## Mg$_2$Zn$_2$SeTe$_3$ (Fmm2), -1% uniaxial strain along [100]
r²SCAN results
unit-cell parameter a: 8.578 Å
lattice constant b: 8.724 Å
c: 12.48 Å
ρ: 4.561 g/cc
mean nearest-neighbor separation: 2.579 Å
min. Zn–1NN distance: 2.501 Å

## Ta$_5$NbN$_6$ (Cm), -1% uniaxial strain along [010]
GGA-PBE results
volume per atom: 11.5 A^3/atom